Calculated properties

Task: estimate the GGA-PBEsol result for Se substituting for Si (site 2 of 2) in SiO₂ in P2₁2₁2₁, No. 19 (1 in 8).
Answer: lattice constant b 6.644 Å and mean distance from the doped site to its 4 nearest neighbours 1.829 Å

Task: estimate the r2SCAN meta-GGA result for Au substituting for Ag in Ag₂HgSnS₂Te₂ in Fmm2, No. 42 (1 in 8).
Answer: lattice constant b 8.821 Å and mean distance from the doped site to its 4 nearest neighbours 2.810 Å